DFT results

Within r2SCAN meta-GGA, Rh on Ni's site in NiAl in Pm-3m (rich limits set by the pure elements or spontaneous vacancies, ignoring other compounds) (remark: not checked against measurements) is found to have a solution energy of Rh under Ni-rich conditions, relative to bulk Rh of -0.71 eV and a solution energy of Rh under Al-rich conditions, relative to bulk Rh of -1.77 eV.